Calculated properties

Task: estimate the HSE result for the (100) surface of RuPdGeSi in Pmn21 (9.4 Å film).
Answer: workfunction 4.70 eV

Task: estimate the HSE result for Bi substituting for Sb (next to 2 Nb and 8 Ti) in Ti8Nb2CrSb5 in C2 (1 in 10).
Answer: substitution energy 1.08 eV

Q: What does GGA-PBEsol give for the (101) surface of Nb4GaSb2 in I4/mcm (11.2 Å film)?
A: The workfunction is 4.07 eV.

Q: What does GGA-PBEsol give for the (110) surface plane of GaRu<sub>2</sub>V in Fm-3m (film thickness 4.2 Å)?
A: The calculated bandgap is 0.00 eV.

Q: What does GGA-PBEsol give for CaCuGaPd in R3m?
A: The density of electronic states g(E) within roughly 0.4 eV on either side of the Fermi level is 0.444 states/eV per atom.

Task: estimate the HSE result for a neutral Ga antisite on the Al site (site 3 of 3) in Al<sub>4</sub>As<sub>8</sub>Ga<sub>3</sub>In in C2 (32-atom simulation cell).
Answer: calculated largest gap near E<sub>F</sub> 1.615 eV and calculated highest occupied to lowest unoccupied eigenvalue gap 1.615 eV

Task: estimate the GGA-PBEsol result for ordered Rb₀.₅Li₀.₅Cl in P4/nmm (remark: doubtful: the cell is unstable against strain in DFT).
Answer: elastic stiffness c11 26.82 GPa, elastic stiffness c12 34.28 GPa, elastic stiffness c13 5.86 GPa, elastic stiffness c33 39.40 GPa and elastic stiffness c44 6.27 GPa

Q: What does r²SCAN give for CaN<sub>2</sub>Ta in R-3m?
A: The density of electronic states g(E) within roughly 0.2 eV on either side of the Fermi level is 0.319 states/eV per atom and the mean carrier speed at the Fermi energy is 5.950 10⁵ m/s.

Q: What does HISS+SOC give for the (010) surface plane of CdHRb<sub>2</sub>Sb in P2<sub>1</sub>/m (film thickness 9.4 Å)?
A: The IP is 3.25 eV.

Task: estimate the HISS result for the (100) surface plane of Fe<sub>4</sub>GaZn in C2/m (film thickness 10.5 Å).
Answer: calculated bandgap 0.00 eV

Task: estimate the GGA-PBEsol result for a Hf atom occupying a Ta lattice site (14-fold site) in Al<sub>3</sub>Ta<sub>5</sub> in Fmmm (1-in-20 replacement).
Answer: density of electronic states g(E) within roughly 0.4 eV on either side of the Fermi level 0.528 states/eV per atom

Q: What does LDA give for the (110) surface plane of Al<sub>2</sub>Ni<sub>2</sub>PtRu in P4mm (film thickness 9.9 Å)?
A: The workfunction is 4.98 eV.